First-principles data

Within harmonic transition-state theory on RPBE//rev-vdW-DF2, the reaction Si2H6* → SiH3SiH2* + H* on Si-terminated PtSi(011) (axes b < a < c) precovered with 5.1 F per nm² (1.58 nm² cell) (remark: it may split as it lands; the reactant is unbound in this method, so this means little) is found to have a log10(k_1/s⁻¹), forward step, T = 200 °C of 7.4, a log10(k_1/s⁻¹), forward step, T = 300 °C of 8.2 and a log10(k_1/s⁻¹), forward step, T = 400 °C of 8.8. the bond scission N2O(a) → N2(a) + O(a) on Ru(0001) with an ethylbenzene adlayer of 1.3 molecules/nm² (1.59 nm² cell, PhEt: ethylbenzene) was studied in harmonic transition-state theory on optB88-vdW//rev-vdW-DF2 (remark: the same calculation in rev-vdW-DF2 missed its lab check on clean surfaces' barriers), where its log10(k_1/s⁻¹), forward step, T = 200 °C equals 12.2, its log10(k_1/s⁻¹), forward step, T = 300 °C equals 12.4, its log10(k_1/s⁻¹), forward step, T = 400 °C equals 12.5, its log10(k_rev/s⁻¹) at 300 °C, per site at unit coverages equals -12.4 and its log10 γ (reaction probability per gas-phase collision with the surface, no blocking by the layer, 300 °C) equals 0.0. Within harmonic transition-state theory on rev-vdW-DF2, the surface reaction CH3C(C)NH2_ads → CH2C(C)NH2_ads + H_ads on CoSi2(110), Co/Si termination (remark: this method missed its lab check on barriers; the barrier may be too low, as DFT didn't follow the whole path) is found to have a log10(k_1/s⁻¹), forward step, T = 200 °C of 0.6, a log10(k_1/s⁻¹), forward step, T = 300 °C of 2.5, a log10(k_1/s⁻¹), forward step, T = 400 °C of 3.7 and a log10(k_rev/s⁻¹) at 300 °C, per site at unit coverages of 7.3. Within harmonic transition-state theory on RPBE//rev-vdW-DF2, the splitting of surface-bound SiHI2 into adsorbed SiI2 and one hydrogen adatom on the silicon-terminated (110) face of Mo3Si precovered with 14.8 fluorine atoms per square nanometer (slab cell with a surface area of 1.35 nm²) (remark: the surface itself rearranges; the layer rearranges into a higher form than its reference, and a lower one may exist; the layer has a lower arrangement that the search missed; may include a further rebuilding of the surface) is found to have a log10(k_1/s⁻¹), forward step, T = 200 °C of 5.6, a log10(k_1/s⁻¹), forward step, T = 300 °C of 6.8 and a log10(k_1/s⁻¹), forward step, T = 400 °C of 7.7. Within harmonic transition-state theory on optB88-vdW//rev-vdW-DF2, the NbSi2(10-12) surface reaction SiH2Cl2* → SiHCl2* + H* (Si-terminated slab, 13.7 at./nm² of preadsorbed Si) (slab cell with a surface area of 1.53 nm²) (remark: the same calculation in rev-vdW-DF2 missed its lab check on clean surfaces' barriers; the layer has a lower arrangement that the search missed; the surface itself rearranges) is found to have a log10(k_1/s⁻¹), forward step, T = 200 °C of 5.4, a log10(k_1/s⁻¹), forward step, T = 300 °C of 6.5, a log10(k_1/s⁻¹), forward step, T = 400 °C of 7.3 and a log10 of the reaction probability per incident gas molecule at 300 °C of -4.7. Ti(CH3)Cl3(ads) → Ti(CH2)Cl3(ads) + H(ads) on TiSi2(111) (C54 phase, Si termination, Cl precoverage 10.3 nm⁻²) (slab cell with a surface area of 1.36 nm²) was studied in harmonic transition-state theory on RPBE//rev-vdW-DF2 (remark: the surface itself rearranges; the layer rearranges into a lower form than its reference; it may split as it lands; the layer has a lower arrangement that the search missed; counts from the reactant's rearranged layer; the top may be too high, as its layer is in a higher form than the reactant's; may include a further rebuilding of the surface; may be too fast, as any rise to the separated fragments isn't counted; the reactant is unbound in this method, so this means little), where its log10(k_1/s⁻¹), forward step, T = 200 °C equals -15.0, its log10(k_1/s⁻¹), forward step, T = 300 °C equals -10.4 and its log10(k_1/s⁻¹), forward step, T = 400 °C equals -7.2. Within harmonic transition-state theory on RPBE//rev-vdW-DF2, the reaction Ti(CH3CH(CH2)CH3)CpCl2* + H* → TiCpCl2* + CH3CH(CH3)CH3* on Al-terminated Al3Ti(110) (remark: an adsorbate's ring lies on the surface, and has nearly left its metal) is found to have a log10 of the forward rate coefficient in s⁻¹ per surface site at 200 °C, for unit coverages of the reactants of 8.2, a log10 of the forward rate coefficient in s⁻¹ per surface site at 300 °C, for unit coverages of the reactants of 9.1 and a log10 of the forward rate coefficient in s⁻¹ per surface site at 400 °C, for unit coverages of the reactants of 9.7. Within harmonic transition-state theory on RPBE//rev-vdW-DF2, the reaction Co(cyclo[CCHCHCHCH])* → Co* + cyclo[CCHCHCHCH]* on Co(0001) (remark: an adsorbate's ring lies on the surface, and has nearly left its metal; the saddle has no imaginary mode on a rigid slab) is found to have a log10(k_1/s⁻¹), forward step, T = 200 °C of 5.0, a log10(k_1/s⁻¹), forward step, T = 300 °C of 6.3 and a log10(k_1/s⁻¹), forward step, T = 400 °C of 7.3. the reaction MoOCl4* + H* → MoOCl3* + HCl* on Si-terminated tetragonal MoSi2(112) precovered with 7.3 H per nm² (slab cell with a surface area of 1.24 nm²) was studied in harmonic transition-state theory on optB88-vdW//rev-vdW-DF2 (remark: the same calculation in rev-vdW-DF2 missed its lab check on clean surfaces' barriers; the layer rearranges into a higher form than its reference, and a lower one may exist; the surface itself rearranges; the barrier may be too low, as DFT didn't follow the whole path; DFT didn't follow the whole path; may be too fast, as any rise to the separated fragments isn't counted; further bonds break past the saddle), where its log10 of the forward rate coefficient in s⁻¹ per surface site at 200 °C, for unit coverages of the reactants equals -7.6, its log10 of the forward rate coefficient in s⁻¹ per surface site at 300 °C, for unit coverages of the reactants equals -4.0 and its log10 of the forward rate coefficient in s⁻¹ per surface site at 400 °C, for unit coverages of the reactants equals -1.5. Within harmonic transition-state theory on RPBE//rev-vdW-DF2, the reaction MoCpCl* → MoCl* + (Cp)* on Mo(110) (remark: an adsorbate's ring lies on the surface, and has nearly left its metal) is found to have a log10(k_1/s⁻¹), forward step, T = 200 °C of 8.7, a log10(k_1/s⁻¹), forward step, T = 300 °C of 9.4 and a log10(k_1/s⁻¹), forward step, T = 400 °C of 10.0. CH2CCHCC(ads) → CH2CCH(ads) + C2(ads) on η2-phase CuAl(001), Al/Cu-terminated, Miller indices referred to axes b < c < a was studied in harmonic transition-state theory on RPBE//rev-vdW-DF2 (remark: the surface itself rearranges), where its log10(k_1/s⁻¹), forward step, T = 200 °C equals -7.5, its log10(k_1/s⁻¹), forward step, T = 300 °C equals -4.0, its log10(k_1/s⁻¹), forward step, T = 400 °C equals -1.5 and its log10(k_rev/s⁻¹) at 300 °C, per site at unit coverages equals 3.0. Within harmonic transition-state theory on optB88-vdW//rev-vdW-DF2, the reaction Al(N(CH3)2)2Cl* → Al(N(CH3)2)Cl* + N(CH3)2* on Al/Cu-terminated θ-CuAl2(101) (remark: the same calculation in rev-vdW-DF2 missed its lab check on barriers) is found to have a log10(k_1/s⁻¹), forward step, T = 200 °C of 7.2, a log10(k_1/s⁻¹), forward step, T = 300 °C of 8.4, a log10(k_1/s⁻¹), forward step, T = 400 °C of 9.2, a log10(k_rev/s⁻¹) at 300 °C, per site at unit coverages of 9.3 and a log10 of the reaction probability per incident gas molecule at 300 °C of 0.0. Within harmonic transition-state theory on optB88-vdW//rev-vdW-DF2, ZrI4* + AlH2* → AlH2I* + ZrI3* on the Al-terminated (110) surface of D0₂₃ ZrAl3 (remark: the same calculation in rev-vdW-DF2 missed its lab check on barriers) is found to have a log10 of the forward rate coefficient in s⁻¹ per surface site at 200 °C, for unit coverages of the reactants of 3.7, a log10 of the forward rate coefficient in s⁻¹ per surface site at 300 °C, for unit coverages of the reactants of 5.3, a log10 of the forward rate coefficient in s⁻¹ per surface site at 400 °C, for unit coverages of the reactants of 6.4 and a log10(k_rev/s⁻¹) at 300 °C, per site at unit coverages of 5.5. CHCCHCHCHC* → CHCCH* + CHCHC* on N/Ti-terminated TiN(100) was studied in harmonic transition-state theory on r2SCAN+rVV10//rev-vdW-DF2 (remark: the same calculation in rev-vdW-DF2 missed its lab check on barriers), where its log10(k_1/s⁻¹), forward step, T = 200 °C equals -1.7, its log10(k_1/s⁻¹), forward step, T = 300 °C equals 1.0, its log10(k_1/s⁻¹), forward step, T = 400 °C equals 2.8 and its log10(k_rev/s⁻¹) at 300 °C, per site at unit coverages equals 7.5. Within harmonic transition-state theory on optB88-vdW//rev-vdW-DF2, the dissociation of adsorbed Ir(CH2CHCH2)3 into adsorbed Ir(CH2CHCH2)2(CH2CCH2) and H on CH2CHCH2-precovered Ir(111) (1.9 CH2CHCH2 per nm²) (slab cell with a surface area of 1.61 nm²) (remark: the same calculation in rev-vdW-DF2 missed its lab check on clean surfaces' barriers; may be too fast, as any rise to the separated fragments isn't counted) is found to have a log10(k_1/s⁻¹), forward step, T = 200 °C of 7.7, a log10(k_1/s⁻¹), forward step, T = 300 °C of 8.5 and a log10(k_1/s⁻¹), forward step, T = 400 °C of 9.1. Within harmonic transition-state theory on optB88-vdW//rev-vdW-DF2, SiH2Cl2* dissociation into SiHCl2* + H* on ScSi(010) (Sc/Si termination, c < a < b setting) (remark: the same calculation in rev-vdW-DF2 missed its lab check on barriers; a much lower path may exist; it probably has a faster way to split; DFT didn't follow the whole path; a reactant or product has no intact minimum) is found to have a log10(k_1/s⁻¹), forward step, T = 200 °C of -4.9, a log10(k_1/s⁻¹), forward step, T = 300 °C of -1.8, a log10(k_1/s⁻¹), forward step, T = 400 °C of 0.4 and a log10 of the reaction probability per incident gas molecule at 300 °C of 0.0. the surface reaction HCO_ads → CH_ads + O_ads on HfN(100), Hf/N termination was studied in harmonic transition-state theory on optB88-vdW//rev-vdW-DF2 (remark: the same calculation in rev-vdW-DF2 missed its lab check on barriers), where its log10(k_1/s⁻¹), forward step, T = 200 °C equals -1.6, its log10(k_1/s⁻¹), forward step, T = 300 °C equals 0.9, its log10(k_1/s⁻¹), forward step, T = 400 °C equals 2.6 and its log10(k_rev/s⁻¹) at 300 °C, per site at unit coverages equals 0.2. the reaction MoO2Br2* + Si* → MoO2Br* + SiBr* on Si-terminated Mo5Si3(110) was studied in harmonic transition-state theory on r2SCAN+rVV10//rev-vdW-DF2 (remark: the same calculation in rev-vdW-DF2 missed its lab check on barriers), where its log10 of the forward rate coefficient in s⁻¹ per surface site at 200 °C, for unit coverages of the reactants equals 0.5, its log10 of the forward rate coefficient in s⁻¹ per surface site at 300 °C, for unit coverages of the reactants equals 2.7, its log10 of the forward rate coefficient in s⁻¹ per surface site at 400 °C, for unit coverages of the reactants equals 4.3 and its log10(k_rev/s⁻¹) at 300 °C, per site at unit coverages equals -2.1. Within harmonic transition-state theory on r2SCAN+rVV10//rev-vdW-DF2, Al(CH3)3* → Al(CH3)2* + CH3* over Rh(111) precovered with acetylacetonate at 1.9 nm⁻² (1.57 nm² cell, acac: acetylacetonate) (remark: the same calculation in rev-vdW-DF2 missed its lab check on clean surfaces' barriers; an adsorbed state may be short-lived; the slab's lower magnetic state isn't used; may be too fast, as any rise to the separated fragments isn't counted) is found to have a log10(k_1/s⁻¹), forward step, T = 200 °C of 11.4, a log10(k_1/s⁻¹), forward step, T = 300 °C of 11.7 and a log10(k_1/s⁻¹), forward step, T = 400 °C of 11.8. the surface reaction SiH2OCH(CH3)2_ads → SiHOCH(CH3)2_ads + H_ads on Ti5Si3(0001), Si/Ti termination was studied in harmonic transition-state theory on RPBE//rev-vdW-DF2 (remark: the program warned about an electronic state; the barrier may be too low, as DFT didn't follow the whole path), where its log10(k_1/s⁻¹), forward step, T = 200 °C equals 5.7, its log10(k_1/s⁻¹), forward step, T = 300 °C equals 7.0, its log10(k_1/s⁻¹), forward step, T = 400 °C equals 7.9 and its log10(k_rev/s⁻¹) at 300 °C, per site at unit coverages equals 0.9. Within harmonic transition-state theory on r2SCAN+rVV10//rev-vdW-DF2, the reaction Al(C2H5)3* → Al(C2H5)2* + C2H5* on Al-terminated γ-TiAl(110) precovered with 3.7 N(CH3)2 per nm² (slab cell with a surface area of 1.37 nm²) (remark: the same calculation in rev-vdW-DF2 missed its lab check on clean surfaces' barriers; it may split as it lands; the barrier may be far too high, as the path may not begin at the reactant's lowest pose; the layer rearranges into a higher form than its reference, and a lower one may exist; getting through the layer probably has a higher barrier; the slab's lower magnetic state isn't used; may be too fast, as any rise to the separated fragments isn't counted) is found to have a log10(k_1/s⁻¹), forward step, T = 200 °C of 3.2, a log10(k_1/s⁻¹), forward step, T = 300 °C of 4.6 and a log10(k_1/s⁻¹), forward step, T = 400 °C of 5.5. Within harmonic transition-state theory on r2SCAN+rVV10//rev-vdW-DF2, the conversion of MoNF5* and H* to MoNF4* and HF* on the mixed Mo–N termination of β-Mo2N(001) (remark: the same calculation in rev-vdW-DF2 missed its lab check on barriers; may include the slab's own magnetism; the program warned about an electronic state; the path's real top is probably higher; only an estimate, as no saddle converged) is found to have a log10 of the forward rate coefficient in s⁻¹ per surface site at 200 °C, for unit coverages of the reactants of -2.9, a log10 of the forward rate coefficient in s⁻¹ per surface site at 300 °C, for unit coverages of the reactants of -0.2, a log10 of the forward rate coefficient in s⁻¹ per surface site at 400 °C, for unit coverages of the reactants of 1.8 and a log10(k_rev/s⁻¹) at 300 °C, per site at unit coverages of 2.1. Within harmonic transition-state theory on RPBE//rev-vdW-DF2, the dissociation of adsorbed AlCl3 into adsorbed AlCl2 and Cl on Al/Sc-terminated Al3Sc(111) with 5.2 preadsorbed I atoms per nm² (slab cell with a surface area of 1.16 nm²) (remark: the saddle has no imaginary mode on a rigid slab; the layer rearranges into a higher form than its reference, and a lower one may exist; may be too fast, as any rise to the separated fragments isn't counted) is found to have a log10(k_1/s⁻¹), forward step, T = 200 °C of 2.2, a log10(k_1/s⁻¹), forward step, T = 300 °C of 4.0 and a log10(k_1/s⁻¹), forward step, T = 400 °C of 5.3. the HfSi(210) surface step from NH3* + F* to NH2* + HF* (reaction on the Si-terminated slab, bulk cell b < c < a) was studied in harmonic transition-state theory on optB88-vdW//rev-vdW-DF2 (remark: the same calculation in rev-vdW-DF2 missed its lab check on barriers), where its log10 of the forward rate coefficient in s⁻¹ per surface site at 200 °C, for unit coverages of the reactants equals -7.9, its log10 of the forward rate coefficient in s⁻¹ per surface site at 300 °C, for unit coverages of the reactants equals -4.5, its log10 of the forward rate coefficient in s⁻¹ per surface site at 400 °C, for unit coverages of the reactants equals -2.1 and its log10(k_rev/s⁻¹) at 300 °C, per site at unit coverages equals 10.3. Al(N(CH3)2)* + H* = Al* + HN(CH3)2* on Al-terminated NiAl(100) was studied in harmonic transition-state theory on rev-vdW-DF2 (remark: this method missed its lab check on barriers; the saddle is only one stage's, and another may be higher; DFT didn't follow the whole path), where its log10 of the forward rate coefficient in s⁻¹ per surface site at 200 °C, for unit coverages of the reactants equals -0.7, its log10 of the forward rate coefficient in s⁻¹ per surface site at 300 °C, for unit coverages of the reactants equals 1.9, its log10 of the forward rate coefficient in s⁻¹ per surface site at 400 °C, for unit coverages of the reactants equals 3.7 and its log10(k_rev/s⁻¹) at 300 °C, per site at unit coverages equals 4.6. cyclo[CH(CH3)CH2N(CH3)2SiHO]* → SiHOCH(CH2N(CH3)2)(CH3)* over the (111)-oriented Ni surface was studied in harmonic transition-state theory on rev-vdW-DF2 (remark: this method missed its lab check on barriers; only an estimate, as no saddle converged), where its log10(k_1/s⁻¹), forward step, T = 200 °C equals 8.7, its log10(k_1/s⁻¹), forward step, T = 300 °C equals 9.5, its log10(k_1/s⁻¹), forward step, T = 400 °C equals 10.0 and its 300 °C reverse rate constant, log10(k/s⁻¹) equals 12.5. Within harmonic transition-state theory on RPBE//rev-vdW-DF2, the reaction Si3H8* → SiH3SiH2* + SiH3* on Si-terminated MnP-type RhSi(011) (axes b < a < c) precovered with 4.4 PF3 per nm² (slab cell with a surface area of 1.58 nm²) (remark: it may split as it lands; only an estimate, as no saddle converged; the reactant is unbound in this method, so this means little) is found to have a log10(k_1/s⁻¹), forward step, T = 200 °C of -3.5, a log10(k_1/s⁻¹), forward step, T = 300 °C of -0.9 and a log10(k_1/s⁻¹), forward step, T = 400 °C of 0.9. Within harmonic transition-state theory on r2SCAN+rVV10//rev-vdW-DF2, the reaction Ni(CH2CHCH)(Cp)* → Ni(Cp)* + CH2CHCH* on Ni/Si-terminated NiSi(010) (axes b < a < c) (remark: the same calculation in rev-vdW-DF2 missed its lab check on barriers; an adsorbate's ring lies on the surface, and has nearly left its metal) is found to have a log10(k_1/s⁻¹), forward step, T = 200 °C of 5.8, a log10(k_1/s⁻¹), forward step, T = 300 °C of 7.1 and a log10(k_1/s⁻¹), forward step, T = 400 °C of 8.0. the dissociation of adsorbed SiH3Cl into adsorbed SiH3 and Cl on Co/Si-terminated CoSi(100) at a preadsorbed Si coverage of 13.7 nm⁻² (slab cell with a surface area of 1.17 nm²) was studied in harmonic transition-state theory on r2SCAN+rVV10//rev-vdW-DF2 (remark: the same calculation in rev-vdW-DF2 missed its lab check on clean surfaces' barriers; the slab's lower magnetic state isn't used), where its log10(k_1/s⁻¹), forward step, T = 200 °C equals 3.7, its log10(k_1/s⁻¹), forward step, T = 300 °C equals 5.1, its log10(k_1/s⁻¹), forward step, T = 400 °C equals 6.0, its log10(k_rev/s⁻¹) at 300 °C, per site at unit coverages equals -4.5 and its log10 of the reaction probability per incident gas molecule at 300 °C equals -7.1. Within harmonic transition-state theory on optB88-vdW//rev-vdW-DF2, the reaction Zn(C2H5)2* + WO2Cl2* → Zn(C2H5)2Cl* + WO2Cl* on W(110) (remark: the same calculation in rev-vdW-DF2 missed its lab check on barriers; a pose with a barely broken bond is lower; the path's real top is probably higher; only an estimate, as no saddle converged) is found to have a log10 of the forward rate coefficient in s⁻¹ per surface site at 200 °C, for unit coverages of the reactants of -3.5, a log10 of the forward rate coefficient in s⁻¹ per surface site at 300 °C, for unit coverages of the reactants of -0.6 and a log10 of the forward rate coefficient in s⁻¹ per surface site at 400 °C, for unit coverages of the reactants of 1.4. Within harmonic transition-state theory on RPBE//rev-vdW-DF2, the splitting of surface-bound SiH2I2 into adsorbed SiHI2 and one hydrogen adatom on the silicon-terminated (111) face of NiSi2 precovered with 8.7 chlorine atoms per square nanometer (slab cell with a surface area of 1.15 nm²) (remark: the surface itself rearranges; the layer rearranges into a higher form than its reference, and a lower one may exist; the reactant is unbound in this method, so this means little) is found to have a log10(k_1/s⁻¹), forward step, T = 200 °C of -21.4, a log10(k_1/s⁻¹), forward step, T = 300 °C of -15.4 and a log10(k_1/s⁻¹), forward step, T = 400 °C of -11.2. the reaction AlH3(N(CH3)3)* → AlH2(N(CH3)3)* + H* on Al/Ir-terminated IrAl(110) precovered with 3.9 Al per nm² (slab cell with a surface area of 1.02 nm²) was studied in harmonic transition-state theory on RPBE//rev-vdW-DF2 (remark: the surface itself rearranges; the barrier may be far too high, as the path may not begin at the reactant's lowest pose; the saddle has no imaginary mode on a rigid slab; an earlier saddle may be higher; may be too fast, as any rise to the separated fragments isn't counted), where its log10(k_1/s⁻¹), forward step, T = 200 °C equals 13.0, its log10(k_1/s⁻¹), forward step, T = 300 °C equals 13.1 and its log10(k_1/s⁻¹), forward step, T = 400 °C equals 13.1.